Computed values

Within PBEsol, CdZnGa4O8 in F-43m (in the CdZnIn4O8 lattice) is found to have a mean nearest-neighbour distance of 2.134 Å and an average Ga-site bond length (6 nearest neighbors) of 2.126 Å.
As2Sb2SeTe5 in Pm (biaxially strained by -1% in the (001) plane) was studied in SevenNet-0+D3(BJ) (machine-learned potential), where its cell volume per atom equals 28.3 Å³/atom.
Within r2SCAN+rVV10, SnGe4SeTe4 in Cm ((100)-plane biaxial strain: -3%, cell clamped out of plane) is found to have a half-trace of the in-plane stress tensor (compression negative) of -3.164 GPa.
Within GFN1-xTB (tight binding), Ga6P5As in P3m1 is found to have a cell volume per atom of 22.7 Å³/atom.
Ag2CdSiSe4 in I-4 was studied in PET-MAD-S 1.6 (machine-learned potential), where its C44 equals 15.69 GPa, its Poisson's ratio (Voigt–Reuss–Hill average) equals 0.389, its longitudinal sound velocity vl (polycrystalline) equals 3.517 km/s, its S-wave velocity of the polycrystalline material equals 1.502 km/s and its Debye temperature derived from elastic moduli equals 171.2 K.
Ga2AlN3 in Imm2 (-1% axial strain in the [010] direction) was studied in r2SCAN, where its distance from Al to its farthest first-shell neighbor equals 1.895 Å and its ⟨ε⊥⟩ equals 0.242 %.
Within LDA, LiAg7 in Fm-3m (remark: without LO-TO splitting) is found to have a maximum zone-center phonon frequency (no LO-TO splitting) of 297 cm-1.
BiSbSe3 in R3m was studied in rev-vdW-DF2, where its cell volume per atom equals 28.0 Å³/atom.